When a (10-10) slab of Mg3RhCu2 intermetallic (#164) (film 15.2 angstroms in thickness) is calculated with BEEF-vdW, the mean density of states in a window of roughly ±0.2 eV centred on E_F is 0.405 states/eV per atom.
When a (001) slab of ScAu4 intermetallic (#87) (film 8.1 angstroms in thickness) is calculated with r²SCAN, the mean density of states in a window of roughly ±0.2 eV centred on E_F is 0.501 states/eV per atom.
We ran r²SCAN+SOC on the (111) surface of L12 TaRh3 (Pm-3m) (11.1 Å film) and found that its mean density of states in a window of roughly ±0.2 eV centred on E_F is 0.795 states/eV per atom.
We ran r²SCAN+rVV10 on the (111) surface of Y2Ni6B (Fm-3m) (8.9 Å film) and found that its mean density of states in a window of roughly ±0.2 eV centred on E_F is 0.493 states/eV per atom.